First-principles data

rev-vdW-DF2 run on Ru(acac) adsorbed on Ru/Si-terminated CsCl-type RuSi(110), acac: acetylacetonate finished: shortest bond from adsorbate Ru to surface Si = 2.27 Å, shortest bond from adsorbate Ru to surface Ru = 2.44 Å, longest C-C bond length within the adsorbate = 1.50 Å, longest Ru-O bond length within the adsorbate = 2.06 Å, longest C-O bond length within the adsorbate = 1.29 Å